Task: estimate the DFT-LDA result for Al2SeS (P-3m1).
Answer: wavenumber of the lowest-lying optical phonon at the Brillouin zone centre (negative if imaginary) 23.19 cm-1

Q: What does PW91 give for CdPbSeTe (Pmm2)?
A: The wavenumber of the lowest-lying optical phonon at the Brillouin zone centre (negative if imaginary) is 29.32 cm-1.